* ordered HfS1.5Te0.5, As-on-Te substitution in a sheet, 1 in 6: DFT-PBEsol substitution energy 1.06 eV
* Cr3S4-type tricobalt tetraselenide: DFT-r2SCAN density of states within about 0.4 eV of the Fermi level 0.393 states/eV per atom, spin polarisation near the Fermi level -14.18 %, shear modulus (Hill average) 45.40 GPa, Young's modulus (Hill average) 110.0 GPa, largest spin moment on one atom 1.964 μB, Poisson's ratio (Hill average) 0.211